Q: What does r2SCAN+rVV10 give for the reaction SiHCl3(g) → SiCl3* + H* (dissociative adsorption) at the two atoms of one dimer (bare Si and bare Si) on 2×1-reconstructed 3C-SiC(001) surface, otherwise fully H-terminated (1.52 nm² slab cell)?
A: The r(Si-Si), bond formed, in the product geometry is 2.44 Å and the H-Si bond length of the newly formed bond in the product is 1.48 Å.

Q: What does r2SCAN+rVV10 give for the reaction Si2Cl6(g) → Si2Cl5* + Cl* (dissociative adsorption; Si2Cl5 goes to the Si rest atom and Cl to the Si adatom) at an adatom and the nearest rest atom (bare Si and bare Si) on 2×2 adatom structure of clean Si(111) (1.54 nm² slab cell)?
A: The r(Si-Si), bond formed, in the product geometry is 2.36 Å and the Cl-Si bond length of the newly formed bond in the product is 2.07 Å.